Calculated properties

1. AlCu (C2/m), (001) surface, 13.0 Å film: DFT-r2SCAN work function 4.50 eV
2. Mo7W (Im-3m): DFT-PBEsol density of states within about 0.4 eV of the Fermi level 0.640 states/eV per atom